free-standing AlN (100) thin film of 6 cation layers (body-centred tetragonal, P42/mnm), indexed with a = 5.3 Å, b = 5.3 Å, c = 3.1 Å, (2×1) slab, each surface with 2 adsorbed HF per 33 Å² / r2SCAN+rVV10 (remark: not checked against measurements; sensitive to the arrangement of H; the k-mesh can miss a band edge) / electron affinity (from the bulk band edge, mean of both faces): 4.03 eV
diamond cubic Si, (Sb_Si + Au_Si) complex, charge 0, spin 1, about C3v symmetry, nucleus: Si with 4 Si at 2.36 Å, 5.9 Å from the atom with the most spin, mean of 6 alike / PBEsol on HSE06 geometries (remark: the ground state is unsure) / net spin on the atom (in its Voronoi cell): 0.034 electrons